Simulation summary

Compound; System; Theory; Remark; Result
uncovered (0001) face of cobalt; "Cl atom (bonded to 3 Co of the surface; one of 4 alike) of reacted GeCl4 (split into Ge (on Co) and 4 × Cl (on Co)), coverage 1.19 per nm²"; PBEsol ΔSCF on r2SCAN+rVV10 geometries; "its lab check passed, but had no case like this; other products may be lower"; core-level Cl 2p3/2 binding energy (from the Fermi level, calibrated to one measured line) 198.66 eV
OH-terminated m-HfO2(001) (7.6 bridging OH nm⁻²); "Cl atom (in ClHf; bonded to Hf) of the adsorbed product of the step O-H* + (O)2HfCl2* → (O)3HfCl* + HCl (earlier: HfCl4 binds at O-H and loses Cl as HCl, then the grafted group loses Cl as HCl to another O-H), coverage 0.95 per nm²"; r2SCAN ΔSCF on r2SCAN+rVV10 geometries; "its lab check passed, but had no case like this; the product may have lower forms"; core-level Cl 2p3/2 binding energy (from the vacuum level of the adsorbate-free surface, calibrated to one measured line) 203.57 eV
bare Ge(100) p(2×2) surface with tilted dimers; "Cl atom (bonded to Ta; Cl-Ta 2.26 Å) of intact adsorbed TaCl5, coverage 0.78 per nm²"; HSE06 ΔSCF on r2SCAN+rVV10 geometries; "its lab check passed, but had no case like this; less sure, as electrons probably drifted into a level that the hole pulls down"; core-level Cl 2p3/2 binding energy (from the vacuum level of the adsorbate-free surface, calibrated to one measured line) 204.38 eV
bare wurtzite ZnO(10-10); Cl atom (bonded to 2 Zn of the surface) of reacted SiMe3Cl (split into C3H9Si (on O) and Cl (on Zn)), coverage 0.75 per nm²; HSE06 ΔSCF on r2SCAN+rVV10 geometries; "its lab check passed, but had no case like this; other products may be lower"; core-level Cl 2p3/2 binding energy (from the vacuum level of the adsorbate-free surface, calibrated to one measured line) 203.70 eV
clean GaAs(110) slab; Cl atom (bonded to Ga of the surface) of reacted SiHCl3 (split into Cl2HSi (on As) and Cl (on Ga)), coverage 0.74 per nm²; HSE06 ΔSCF on r2SCAN+rVV10 geometries; "its lab check passed, but had no case like this; other products may be lower"; core-level Cl 2p3/2 binding energy (from the vacuum level of the adsorbate-free surface, calibrated to one measured line) 202.81 eV
uncovered (111) face of iridium; "Cl atom (in Cl3W; bonded to W, and to Ir of the surface; one of 2 alike) of the adsorbed product of the step WCl4* → WCl3* + Cl* (earlier: WCl5 dissociates at its bond to Cl), coverage 0.98 per nm²"; r2SCAN ΔSCF on r2SCAN+rVV10 geometries; "its lab check passed, but had no case like this; the product may have lower forms"; core-level Cl 2p3/2 binding energy (from the Fermi level, calibrated to one measured line) 198.74 eV
clean (010) surface of β-Ga2O3; "Cl atom (in Cl3Ti; bonded to Ti, and to Ga of the surface; one of 2 alike) of the adsorbed product of the step TiCl4 → TiCl3* + Cl*, coverage 0.73 per nm²"; r2SCAN ΔSCF on r2SCAN+rVV10 geometries; "its lab check passed, but had no case like this; the surface is metastable, as it has a lower form; the product may have lower forms"; core-level Cl 2p3/2 binding energy (from the vacuum level of the adsorbate-free surface, calibrated to one measured line) 205.18 eV
clean GaN(10-10) slab; Cl atom (bonded to Al) of intact adsorbed AlCl3, coverage 1.01 per nm²; PBEsol ΔSCF on r2SCAN+rVV10 geometries; "its lab check passed, but had no case like this; at best metastable, as a reacted form is lower"; core-level Cl 2p3/2 binding energy (from the vacuum level of the adsorbate-free surface, calibrated to one measured line) 204.10 eV
clean amorphous Al2O3; "Cl atom (in BCl2; bonded to B, and to Al of the surface) of reacted BCl3 (split into BCl2 (on Al and O) and Cl (on Al)), coverage 0.90 per nm²"; HSE06 ΔSCF on r2SCAN+rVV10 geometries; "its lab check passed, but had no case like this; one small patch, and a learned potential made the glass; other products may be lower"; core-level Cl 2p3/2 binding energy (from the vacuum level of the adsorbate-free surface, calibrated to one measured line) 205.85 eV
H/Si0.5Ge0.5(100)-(2×1) with two H per dimer, one on each atom; "Cl atom (in Cl3Ga; bonded to Ga, and to Si of the surface) of reacted GaCl3 (inserted into a surface Ge-Si bond), coverage 0.82 per nm²"; HSE06 ΔSCF on r2SCAN+rVV10 geometries; "its lab check passed, but had no case like this; one random arrangement of the alloy; other products may be lower"; core-level Cl 2p3/2 binding energy (from the vacuum level of the adsorbate-free surface, calibrated to one measured line) 204.41 eV
clean NiSi(010) slab (Miller indices referred to the Pnma cell with b shortest); Cl atom (bonded to Ga) of intact adsorbed GaCl3, coverage 0.89 per nm²; PBEsol ΔSCF on r2SCAN+rVV10 geometries; "its lab check passed, but had no case like this; the thin slab distorts; the surface is metastable, as it has a lower form; partly dissociated, with a bond stretched by over 18%; at best metastable, as a reacted form is lower; a charge-transfer final state, so the main line may lie higher"; core-level Cl 2p3/2 binding energy (from the Fermi level, calibrated to one measured line) 198.50 eV
ZrO2(-111) (monoclinic, clean surface); Cl atom (bonded to Cl) of intact adsorbed Cl2, coverage 0.75 per nm²; PBEsol ΔSCF on r2SCAN+rVV10 geometries; "its lab check passed, but had no case like this; at best metastable, as a reacted form is lower; less sure, as electrons probably drifted into a level that the hole pulls down"; core-level Cl 2p3/2 binding energy (from the vacuum level of the adsorbate-free surface, calibrated to one measured line) 204.89 eV
clean (0001) surface of β-Si3N4; "Cl atom (bonded to Ta, and to Si of the surface; Cl-Ta 2.85 Å, Cl-surface Si 2.08 Å) of intact adsorbed TaCl5, coverage 0.67 per nm²"; HSE06 ΔSCF on r2SCAN+rVV10 geometries; "its lab check passed, but had no case like this; the surface is metastable, as it has a lower form; partly dissociated, with a bond stretched by over 18%"; core-level Cl 2p3/2 binding energy (from the vacuum level of the adsorbate-free surface, calibrated to one measured line) 205.92 eV
bare W(110); "Cl atom (in Cl3W; bonded to W, and to W of the surface; one of 2 alike) of the adsorbed product of the step WCl4* → WCl3* + Cl* (earlier: WCl5 dissociates at its bond to Cl), coverage 0.88 per nm²"; RPBE ΔSCF on r2SCAN+rVV10 geometries; "its lab check passed, but had no case like this; the product may have lower forms"; core-level Cl 2p3/2 binding energy (from the Fermi level, calibrated to one measured line) 198.68 eV
bare Rh(111); Cl atom (bonded to P, and to Rh of the surface) of intact adsorbed PCl3, coverage 1.01 per nm²; r2SCAN ΔSCF on r2SCAN+rVV10 geometries; "its lab check passed, but had no case like this; at best metastable, as a reacted form is lower"; core-level Cl 2p3/2 binding energy (from the Fermi level, calibrated to one measured line) 199.15 eV
bare anatase-phase TiO2 (101) substrate; Cl atom (bonded to Ti) of intact adsorbed TiCl4, coverage 0.86 per nm²; HSE06 ΔSCF on r2SCAN+rVV10 geometries; its lab check passed, but had no case like this; core-level Cl 2p3/2 binding energy (from the vacuum level of the adsorbate-free surface, calibrated to one measured line) 203.46 eV
clean (100) facet of the cubic polymorph of TaN (distorted structure); Cl atom (bonded to 2 Ta of the surface) of reacted SiCl2 (split into ClSi (on N and Ta) and Cl (on Ta)), coverage 0.65 per nm²; PBEsol ΔSCF on r2SCAN+rVV10 geometries; "its lab check passed, but had no case like this; the thin slab distorts; the surface is metastable, as it has a lower form; includes a rearrangement of the slab; the slab is probably too thin, so it may be 0.4 eV off; other products may be lower"; core-level Cl 2p3/2 binding energy (from the Fermi level, calibrated to one measured line) 199.09 eV
uncovered (110) face of tantalum; "Cl atom (bonded to 3 Ta of the surface; one of 2 alike) of the adsorbed product of the step SiH2Cl* → SiH2* + Cl* (earlier: SiH2Cl2 dissociates at its bond to Cl), coverage 0.81 per nm²"; PBEsol ΔSCF on r2SCAN+rVV10 geometries; "its lab check passed, but had no case like this; the product may have lower forms"; core-level Cl 2p3/2 binding energy (from the Fermi level, calibrated to one measured line) 199.75 eV
AlN(0001) with a 3:4 ratio of adsorbed F to top-layer Al; "Cl atom (bonded to Ti; one of 2 alike) of intact adsorbed TiCl4, coverage 1.00 per nm²"; r2SCAN ΔSCF on r2SCAN+rVV10 geometries; "its lab check passed, but had no case like this; the slab has an unscreened polarization field; the slab's own field lowers the top's lines by roughly 0.55 eV against the substrate's; a bond of the surface opens"; core-level Cl 2p3/2 binding energy (from the vacuum level of the adsorbate-free surface, calibrated to one measured line) 205.04 eV
hydroxylated hexagonal La2O3(0001) surface at a coverage of 10.0 OH nm⁻²; "Cl atom (in Cl5Si2; bonded to Si; accepting an H bond from O; one of 4 alike) of the adsorbed product of the step O-H* + Si2Cl6 → O-Si(SiCl3)Cl2* + HCl (SiCl3 = trichlorosilyl), coverage 0.83 per nm²"; PBEsol ΔSCF on r2SCAN+rVV10 geometries; "its lab check passed, but had no case like this; one of several forms of this termination; the surface is metastable, as it has a lower form; the product may have lower forms; a little less sure, as it converged slowly"; core-level Cl 2p3/2 binding energy (from the vacuum level of the adsorbate-free surface, calibrated to one measured line) 203.09 eV